DFT results

At the GGA-PBE level, BiSbO4 (bismuth antimonate) in Cmmm (P = 4 GPa) shows a lowest optical phonon frequency at Γ (imaginary shown as negative) of 46.76 cm^-1.